Computed values

Ru2NiAg [Cmmm], Cu-for-Ag substitution, sublattice concentration 1/9 by MS-PBEl (remark: doubtful: it includes the strain energy of another functional's geometry) -> substitution energy -1.0 eV
Ti4Ga2AlGe5 [C2], Zr substituting for Ti (12-fold site), 1 in 16 by HSE -> substitution energy -0.6 eV
Ga2Al4N3P3 [P3m1], In-for-Ga substitution (4-fold site), sublattice concentration 1/8 by LDA (remark: doubtful: it includes the strain energy of another functional's geometry) -> substitution energy 1.1 eV
Cs2BaCd2Se4 [C2/m], S-for-Se substitution (3-fold site), sublattice concentration 1/12 by AM05 (remark: doubtful: it includes the strain energy of another functional's geometry) -> substitution energy 0.1 eV
Nb3WSeTe7 [Cm], Ta substituting for Nb (site 2 of 3), 1 in 9 by rVV10 -> substitution energy 0.4 eV
Rb2NbCl6 [Fm-3m], Br-for-Cl substitution, sublattice concentration 1/24 by GGA-PBEsol -> substitution energy 0.4 eV
VCr2Mn3 [P4/mmm], Co-for-Cr substitution, sublattice concentration 1/8 by GGA-PBEsol -> substitution energy 0.2 eV
Pt2B [P63/mmc], F-for-B substitution, sublattice concentration 1/8 by MS-PBEl (remark: doubtful: it includes the strain energy of another functional's geometry) -> substitution energy 2.0 eV
Mg2TiIr5B2 [P4/mbm], Zr-for-Ti substitution, sublattice concentration 1/4 by r2SCAN+SOC (remark: doubtful: it includes the strain energy of another functional's geometry) -> substitution energy 0.9 eV
Zr2CuS4 [I41/amd], Zn substituting for Cu, 1 in 4 by r²SCAN -> substitution energy -0.2 eV
Al2C [P-3m1], Pb-for-Al substitution, sublattice concentration 1/18 by HSE (remark: doubtful: it includes the strain energy of another functional's geometry) -> substitution energy 2.9 eV
SrNi2Si2N [I4/mmm], La-for-Sr substitution, sublattice concentration 1/5 by vdW-DF (remark: doubtful: it includes the strain energy of another functional's geometry) -> substitution energy -0.4 eV
kesterite copper zinc tin sulfide, P-for-Zn substitution, sublattice concentration 1/4 by PBEsol+D3(BJ) (remark: doubtful: it includes the strain energy of another functional's geometry) -> substitution energy 3.2 eV
BaPbSn2O6 [Pmm2], La-for-Ba substitution, sublattice concentration 1/4 by HSE (remark: doubtful: it includes the strain energy of another functional's geometry) -> substitution energy -0.7 eV
L12 Ni3Sn [Pm-3m], Y-for-Sn substitution, sublattice concentration 1/8 by HSE -> substitution energy -0.1 eV
Sn2SSe2Te [C2/m], Cl-for-Te substitution, sublattice concentration 1/4 by GGA-PBEsol -> substitution energy -1.3 eV